Calculated properties

formula, space group, system, method, result
CuScTe2, P-3m1, no spin, r2SCAN+rVV10, calculated E_g^dir 0.70 eV
ZnIn6SbO12, R-3, -, r2SCAN meta-GGA, net spin moment 0.00 μ_B/atom